DFT results

When an isolated pair of neutral H and Sr atoms (lowest electronic state found, relative to the separate atoms) is calculated with scalar-relativistic MP2 (remark: not checked against measurements), the interaction energy at a separation of 0.6 Å is 66.02 eV, the interaction energy at a separation of 0.7 Å is 41.40 eV, the interaction energy at a separation of 0.9 Å is 18.24 eV, the interaction energy at a separation of 1 Å is 12.31 eV, the interaction energy at a separation of 1.1 Å is 8.297 eV and the interaction energy at a separation of 1.2 Å is 5.457 eV.
When the nitrogen–selenium neutral-atom pair in isolation (state: lowest found, energy reference: free atoms) is calculated with scalar-relativistic LDA (remark: not checked against measurements), the interaction energy at a separation of 0.4 Å is 949.7 eV, the interaction energy at a separation of 0.45 Å is 678.6 eV, the interaction energy at a separation of 0.5 Å is 496.7 eV, the interaction energy at a separation of 0.6 Å is 283.1 eV, the interaction energy at a separation of 0.7 Å is 170.9 eV and the interaction energy at a separation of 0.8 Å is 103.4 eV.
When an isolated pair of neutral Ni and Ga atoms (lowest electronic state found, relative to the separate atoms) is calculated with scalar-relativistic MP2 (remark: not checked against measurements), the interaction energy at a separation of 1.1 Å is 55.41 eV, the interaction energy at a separation of 1.2 Å is 32.86 eV and the interaction energy at a separation of 1.3 Å is 18.21 eV.
We ran scalar-relativistic Hartree-Fock on the nitrogen–copper neutral-atom pair in isolation (state: lowest found, energy reference: free atoms) (remark: not checked against measurements) and found that its interaction energy at a separation of 0.9 Å is 43.06 eV, its interaction energy at a separation of 1 Å is 27.06 eV, its interaction energy at a separation of 1.1 Å is 17.25 eV, its interaction energy at a separation of 1.2 Å is 10.95 eV, its interaction energy at a separation of 1.3 Å is 6.788 eV and its interaction energy at a separation of 1.4 Å is 4.149 eV.
We ran scalar-relativistic r2SCAN on the magnesium–silicon neutral-atom pair in isolation (state: lowest found, energy reference: free atoms) (remark: not checked against measurements) and found that its interaction energy at a separation of 0.8 Å is 103.6 eV, its interaction energy at a separation of 0.9 Å is 66.97 eV, its interaction energy at a separation of 1 Å is 45.43 eV, its interaction energy at a separation of 1.1 Å is 32.05 eV, its interaction energy at a separation of 1.2 Å is 23.23 eV and its interaction energy at a separation of 1.3 Å is 17.06 eV.
We ran scalar-relativistic ωB97M-V on the carbon–silver neutral-atom pair in isolation (state: lowest found, energy reference: free atoms) (remark: not checked against measurements) and found that its interaction energy at a separation of 0.15 Å is 9286.7 eV, its interaction energy at a separation of 0.2 Å is 5469.0 eV, its interaction energy at a separation of 0.25 Å is 3437.8 eV, its interaction energy at a separation of 0.3 Å is 2249.5 eV, its interaction energy at a separation of 0.35 Å is 1532.8 eV and its interaction energy at a separation of 0.4 Å is 1086.3 eV.
When an isolated pair of neutral Zn and Zr atoms (lowest electronic state found, relative to the separate atoms) is calculated with scalar-relativistic CCSD(T) (remark: not checked against measurements), the interaction energy at a separation of 0.9 Å is 202.6 eV, the interaction energy at a separation of 1 Å is 128.9 eV, the interaction energy at a separation of 1.1 Å is 83.83 eV, the interaction energy at a separation of 1.2 Å is 55.28 eV, the interaction energy at a separation of 1.3 Å is 37.00 eV and the interaction energy at a separation of 1.4 Å is 24.94 eV.
When the chromium–cobalt neutral-atom pair in isolation (state: lowest found, energy reference: free atoms) is calculated with scalar-relativistic CCSD(T) (remark: not checked against measurements; less sure, as one determinant describes the pair poorly), the interaction energy at a separation of 1.5 Å is 3.299 eV, the interaction energy at a separation of 1.6 Å is 1.873 eV, the interaction energy at a separation of 1.8 Å is 0.595 eV and the interaction energy at a separation of 2 Å is -0.251 eV.
We ran scalar-relativistic LDA on the molybdenum–bismuth neutral-atom pair in isolation (state: lowest found, energy reference: free atoms) (remark: not checked against measurements; lacks spin-orbit coupling, which matters here) and found that its interaction energy at a separation of 1.2 Å is 129.5 eV, its interaction energy at a separation of 1.3 Å is 86.53 eV, its interaction energy at a separation of 1.4 Å is 57.97 eV, its interaction energy at a separation of 1.5 Å is 38.72 eV, its interaction energy at a separation of 1.6 Å is 24.93 eV and its interaction energy at a separation of 1.8 Å is 8.687 eV.
We ran scalar-relativistic MP2 on the selenium–mercury neutral-atom pair in isolation (state: lowest found, energy reference: free atoms) (remark: not checked against measurements) and found that its interaction energy at a separation of 1.8 Å is 4.860 eV, its interaction energy at a separation of 2 Å is 1.192 eV, its interaction energy at a separation of 2.2 Å is -0.025 eV and its interaction energy at a separation of 2.4 Å is -0.188 eV.
We ran scalar-relativistic Hartree-Fock on the selenium–xenon neutral-atom pair in isolation (state: lowest found, energy reference: free atoms) (remark: not checked against measurements) and found that its interaction energy at a separation of 2.2 Å is 3.327 eV, its interaction energy at a separation of 2.4 Å is 2.315 eV, its interaction energy at a separation of 2.6 Å is 1.812 eV, its interaction energy at a separation of 2.8 Å is 1.062 eV, its interaction energy at a separation of 3 Å is 0.619 eV and its interaction energy at a separation of 3.25 Å is 0.312 eV.
When the beryllium–palladium neutral-atom pair in isolation (state: lowest found, energy reference: free atoms) is calculated with scalar-relativistic CCSD(T) (remark: not checked against measurements), the interaction energy at a separation of 0.9 Å is 49.04 eV, the interaction energy at a separation of 1 Å is 28.50 eV, the interaction energy at a separation of 1.1 Å is 16.25 eV, the interaction energy at a separation of 1.2 Å is 8.852 eV, the interaction energy at a separation of 1.3 Å is 4.311 eV and the interaction energy at a separation of 1.4 Å is 1.492 eV.